compound & space group & functional & unit-cell edge length a [Å] & b [Å] & c-axis lattice parameter [Å] \\
\hline
LaPrCr2O6 & Pmc21 & PBE+U & 7.859 & 5.537 & 5.606 \\